Simulation summary

Crystal & Symmetry & System & Method & Remark & Result \\
\hline
α-cristobalite SiO$_2$(101) with a single-silanol surface concentration of 4.9 × 10¹⁴ cm⁻² & - & reaction O-H* + Al(OiPr)3 → O-Al(OiPr)2* + iPrOH (first ligand exchange), 1.63 nm² cell & r²SCAN+rVV10 & - & energy of the slab's highest occupied state with respect to vacuum after reaction and desorption of any gaseous byproduct -6.69 eV; lowest unoccupied orbital energy of the slab on the vacuum scale after the step, once any gaseous product has left -1.33 eV; μ$_{after}$ − μ$_{before}$ for the surface in this step (per cell, outward component, without any gaseous product) 0.29 e Å \\
the gas-phase addition MoO2Br2 + HBr → MoO(OH)Br3 & - & - & ωB97X-D3(BJ) & - & entropy of the singlet transition state relative to the separated reactants at 298 K and 1 bar -148.0 J/(mol K); zero-point vibrational energy contribution to the enthalpy of activation from separated reactants along the singlet path -0.1 kJ/mol \\
F(ads) on the Ru (10-11) facet & - & 1.5 F atoms/nm², most stable site & RPBE on rescaled rev-vdW-DF2 geometries & the same calculation in rev-vdW-DF2 missed its lab check on pure metals & adsorption energy of F referenced to gaseous HF minus ½ H$_2$, negative if exothermic -0.29 eV \\
Si3H8 adsorbed on Ru/Si-terminated CsCl-type RuSi(110) precovered with 3.1 PF3 per nm² & - & 0.97 nm² cell & r²SCAN+rVV10//rev-vdW-DF2 & the same calculation in rev-vdW-DF2 missed its lab check on clean surfaces; an adsorbate has partly split; it may split as it lands & adsorption energy, with more negative values meaning stronger binding -2.61 eV; adsorption energy penalty vs. the clean surface (positive = weaker binding) 1.62 eV \\
reactant complex of the gas-phase ligand exchange InF3 + Si(CH3)3(N(CH3)2) → In(N(CH3)2)F2 + SiF(CH3)3 & - & singlet & PW6B95-D3(BJ)//ωB97X-D3(BJ) & not checked against measurements & 298 K enthalpy referenced to the isolated reactants -159.6 kJ/mol \\
wurtzite InN & P6$_3$mc, No. 186 & nitrogen monovacancy (V_N), charge +1, no free-carrier scattering, 1e20 defects/cm³, averaged over directions & HSE06 (partly with r²SCAN force constants) + T-matrix and Boltzmann transport & the same calculation in r2SCAN missed its lab check on dopants that give free carriers; the defect's scattering is probably a little low; a lower structure may have been missed; this charge state may not be the stable one & κ$_L$ (300 K, boundary MFP 20 nm) 9.60 W/m·K; κ$_L$ (300 K, boundary MFP 100 nm) 17.9 W/m·K; κ$_L$ (300 K, boundary MFP 1000 nm) 27.4 W/m·K \\
amorphous In-Ga-Zn oxide (In:Ga:Zn = 3:2:1) & - & O atom (bonded to 2 In and 1 Zn; to 1 In, 1 Ga and 1 Zn without the defect; 2.72 Å from the defect) at an O vacancy holding two H (charge 0; as two H on metals; the missing O was bonded to 2 In and 2 Ga; nearest metals Ga at 1.6 Å, Ga at 1.9 Å, In at 2.9 Å, In at 3.4 Å and In at 3.5 Å) & r²SCAN & such values missed their lab check; a learned potential made the glass; includes a lasting rearrangement of the glass & oxygen-17 quadrupolar coupling C_Q -4.67 MHz; quadrupolar asymmetry 0.77 \\
Sc/P co-substituted Pca2₁ Hf$_{0.5}$Zr$_{0.5}$O$_2$ (Sc on 6.25% of cation sites, P on 6.25% of cation sites) & - & stress-free, one quasi-random Hf14Zr14Sc2P2O64 cell & r²SCAN+rVV10 & - & effective coordination number (ECN) of Sc 6.2; average bond length of Sc 2.128 Å; effective coordination number (ECN) of Hf 6.5; average bond length of Hf 2.121 Å; effective coordination number (ECN) of Zr 6.5; average bond length of Zr 2.137 Å \\
zinc-blende GaP & F-43m, No. 216 & complex formed by a vacancy on the phosphorus sublattice and gallium-site silicon, charge +1, spin 1/2, about Cs symmetry, nucleus: Ga with 3 P at 2.38 to 2.44 Å, 3.65 Å from the atom with the most spin, mean of 2 alike & DD-PBE0 on HSE06 geometries & this charge is never the stable one; the isotropic part lacks core polarization & ⁶⁹Ga isotropic hyperfine coupling 372 MHz; axial hyperfine coupling constant b of ⁶⁹Ga (with A∥ = a + 2b) 15.7 MHz \\
baddeleyite (ZrO$_2$) & - & complex formed by zirconium-site gallium and oxygen-site carbon, charge -3, on the O site with 4 Zr at 2.15 to 2.27 Å, atom: C with 1 Ga at 1.95 Å and 3 Zr at 2.18 to 2.21 Å, part of the defect & PBEsol ΔSCF on r²SCAN geometries & such values missed their lab check; less sure, as charge may have moved towards the hole & C 1s core-level binding energy shift relative to interstitial C in charge state +4 -10.87 eV \\
reaction Ru(acac)3* → Ru(CH3C(O)CC(CH3)O)(acac)2* + H* on Al-terminated RuAl(100) precovered with 11.2 H per nm² & - & 1.61 nm² cell, acac: acetylacetonate & harmonic transition-state theory on optB88-vdW//rev-vdW-DF2 & the same calculation in rev-vdW-DF2 missed its lab check on clean surfaces' barriers; the barrier may be far too high, as the path may not begin at the reactant's lowest pose; may be too fast, as any rise to the separated fragments isn't counted & lg(k$_{fwd}$/s⁻¹) at 200 °C -14.2; lg(k$_{fwd}$/s⁻¹) at 300 °C -9.8; lg(k$_{fwd}$/s⁻¹) at 400 °C -6.7 \\
interstitial Si near the interface of Si4O5N2 on Si(001) & - & 0.3 Å into the amorphous Si4O5N2 from interface 1, bonded to 1 N + 3 Si at charge +2, bonded to 1 O + 2 Si at charge -2 & HSE06 & one site in one model; one charge is only metastable; includes a wider rearrangement of the stack; the defect moves or rebonds away from this site; not converged with the cell's size; this method missed its lab check & defect level (+2/0) above E$_V$ of silicon -0.44 eV; depth of the (+2/0) transition level below the Si conduction band edge 1.56 eV; defect level (+2/0) above E$_V$ of a-Si$_4$O$_5$N$_2$ 2.05 eV; E$_C$ − E$_t$ (+2/0, a-Si$_4$O$_5$N$_2$) 3.96 eV; defect level (+1/0) above E$_V$ of silicon -1.15 eV; depth of the (+1/0) transition level below the Si conduction band edge 2.28 eV \\